First-principles data

ionizing collision of an electron with a free WHF molecule producing WH + F⁺ + 2e by PBE0-D3(BJ)//ωB97X-D3(BJ) (remark: not checked against measurements) => reaction threshold energy from thermochemistry at 0 K 22.92 eV
a-SiO2 (4.1 OH/nm²), reaction O-[C3H9Si]* + Hf(NEtMe)4 → O-Hf(NEtMe)3* + [C3H9Si]NEtMe (Hf(NEtMe)4 = tetrakis(ethylmethylamido)hafnium) at a full inhibitor layer of (dimethylamino)trimethylsilane (bound by SiMe3(NMe2) + H* → SiC3H9* + C2H7N; 2.8 per nm²), less one molecule per cell,, 1.45 nm² cell by HSE06-D3(BJ)//r²SCAN+rVV10 (remark: not checked against measurements; one patch of a glass that a learned potential made; other bonds change too; the slab has a lower form) => overall reaction energy, separated reactants to separated products -2.02 eV
tetragonal BaTiO3(001) thin film (space group P4mm) with gold (001) top and bottom electrodes shorted together, 17 cation planes thick, ending in BaO, fcc Au strained to fit the film, abrupt single-domain model by r²SCAN+rVV10 (remark: the same calculation in HSE06 missed its lab check) => Φn (P pointing away from the interface) 1.40 eV, Schottky barrier for electrons ΦBn (P toward the contact) 0.91 eV, depth of the valence-band maximum below the electrode Fermi level (P away from the interface) 0.82 eV, Schottky barrier for holes ΦBp (P toward the contact) 1.31 eV
diamond cubic Si (Fd-3m), Sn on Si's site next to interstitial N, in its lowest form at each charge by r2SCAN => algebraically smallest eigenvalue of Pij, the elastic dipole tensor, in the 0 charge state (positive if the crystal expands) -1.4 eV, intermediate eigenvalue of the elastic dipole tensor in charge state 0 (positive for lattice expansion) 11.1 eV, largest principal value of the elastic dipole tensor in charge state 0 (positive for lattice expansion) 20.1 eV
Cu2O(100) surface bearing 5.6 bridging OH groups per nm², representing the native oxide of copper, tetrakis(dimethylamido)hafnium adsorbed on a full inhibitor layer of aniline (bound by aniline + OH* → C6H6N* + H2O; 4.2 per nm²), 1.43 nm² cell by optB88-vdW//r²SCAN+rVV10 (remark: not checked against measurements) => adsorption energy of the intact molecule, negative when bound -0.93 eV
hydroxylated wz-ZnO(0001) (5.6 μ-OH nm⁻²), surface Zn atom (bonded to 3 O, and to O of the adsorbate; 1.3 Å below the adsorbate-free surface's top heavy atom) beside reacted acetic acid (split into C2H3O2 (on Zn) and H (on O)), coverage 0.92 per nm² by r²SCAN on r²SCAN+rVV10 geometries (remark: the slab has an unscreened polarization field; other products may be lower) => ground-state QTAIM charge of Zn 1.29 e, final-state partial charge on Zn from Bader analysis, including the charge of the core hole 1.88 e
HCl on the clean (11-20) surface of 4H-polytype SiC, coverage 0.93 per nm², intact by RPBE-D3//r²SCAN+rVV10 (remark: the same calculation in r2SCAN+rVV10 missed its lab check; at best metastable, as a reacted form is lower in r2SCAN+rVV10) => adsorbate binding energy Eb (more negative = stronger binding) -0.40 eV
oxygen vacancy with incorporated nitrogen near the interface of amorphous SiO2 on amorphous InGaZnO4, model 2, 0.5 Å into the amorphous SiO2 from interface 2 by TASK (remark: one site in one model; a metastable level in HSE06; the same calculation in HSE06 missed its lab check) => +2/+1 CTL referenced to the VBM of amorphous InGaZnO4 0.95 eV, +1/0 CTL referenced to the VBM of amorphous InGaZnO4 0.42 eV